{"formula": "CN4Ta2W3", "sg": "No. 187", "xc": "BEEF-vdW", "electronic density of states near the Fermi level (within about 0.2 eV) [states/eV per atom]": 0.408}
{"formula": "NbCrCo", "sg": "Imma", "case": "at 6 GPa", "xc": "PET-OMat-S (machine-learned potential)", "remark": "without LO-TO splitting", "highest Γ-point phonon frequency [cm^-1]": 341}
{"formula": "CdHg2Se5Zn2", "sg": "No. 44", "xc": "GGA-PBEsol", "lowest optical phonon frequency at Γ (imaginary shown as negative) [cm^-1]": 16.80, "κl,avg (300 K) [W/mK]": 1.246, "lattice thermal conductivity (κxx + κyy + κzz)/3 at 300 K with one isotope per element [W/mK]": 1.264}
{"formula": "AgAl2V", "sg": "No. 123", "xc": "HISS+SOC", "electronic density of states near the Fermi level (within about 0.2 eV) [states/eV per atom]": 0.200}
{"formula": "GeSn3Te4", "sg": "No. 160", "xc": "LDA (VWN)", "remark": "doubtful: the gap is so narrow that the bands may be crossed or inverted", "theoretical band gap [eV]": 0.08}
{"formula": "S2TeY2", "sg": "No. 71", "xc": "DD-r2SCANH", "theoretical smallest valence-to-conduction band gap at the same k-point [eV]": 3.371}
{"formula": "η-Hf3N2", "sg": "No. 166", "xc": "PET-OMat-S (machine-learned potential)", "formation energy [eV per atom]": -1.51}
{"formula": "orthorhombic perovskite bismuth indate", "sg": "No. 33", "xc": "WC", "theoretical band gap [eV]": 2.93}